Computed values

Crystal; Symmetry; Case; Theory; Result
Fe3Si4; C2/m; -; HISS; "average DOS within approximately ±0.2 eV of the Fermi level 0.263 states/eV per atom; DOS spin polarization near EF -33.13 %; highest spin magnetic moment among all atomic sites 2.569 μB"
Zr2Sn; I4/mcm; (101) surface, 8.7 Å film; DFT-r2SCAN; average DOS within approximately ±0.2 eV of the Fermi level 0.774 states/eV per atom
orthorhombic Ti2TaAl3(010) surface; Cmmm; 11.9 Å slab; DFT-HSE06; average DOS within approximately ±0.2 eV of the Fermi level 0.500 states/eV per atom
Nb2MoCo; P4/mmm; (110) surface, 6.7 Å film; DFT-PBEsol; "average DOS within approximately ±0.2 eV of the Fermi level 1.097 states/eV per atom; DOS spin polarization near EF 0.97 %; highest spin magnetic moment among all atomic sites 0.898 μB"
cubic TaMnCo2(110) surface; Fm-3m; 8.3 Å slab; HISS; "average DOS within approximately ±0.2 eV of the Fermi level 0.192 states/eV per atom; DOS spin polarization near EF 83.69 %; highest spin magnetic moment among all atomic sites 4.218 μB"
hexagonal ScAuGa(11-20) surface; P63/mmc; 4.4 Å slab; DFT (LDA); average DOS within approximately ±0.2 eV of the Fermi level 0.946 states/eV per atom
orthorhombic Ti5Sn; Cmmm; -; DFT-PBEsol; average DOS within approximately ±0.2 eV of the Fermi level 1.222 states/eV per atom
tetragonal ZrTi2Ru3; P4/mmm; -; DFT-r2SCAN; average DOS within approximately ±0.2 eV of the Fermi level 0.243 states/eV per atom
rhombohedral Co3Ga2Al2; R-3m; -; DFT-r2SCAN; average DOS within approximately ±0.2 eV of the Fermi level 0.691 states/eV per atom
tetragonal CoCu2Al2(110) surface; I4mm; 4.2 Å slab; DFT-r2SCAN; "average DOS within approximately ±0.2 eV of the Fermi level 0.342 states/eV per atom; DOS spin polarization near EF -1.00 %; highest spin magnetic moment among all atomic sites 1.677 μB"
cubic YPtPdIn; F-43m; -; DFT-PBEsol; "average DOS within approximately ±0.2 eV of the Fermi level 0.473 states/eV per atom; ⟨vF⟩ 7.083 10⁵ m/s; G_Hill 31.49 GPa; VRH-averaged elastic modulus E 87.40 GPa; elastic stiffness c11 155.1 GPa; elastic stiffness c12 117.2 GPa"
trigonal LaZn2As2(10-11) surface; P-3m1; 9.7 Å slab; WC; average DOS within approximately ±0.2 eV of the Fermi level 0.444 states/eV per atom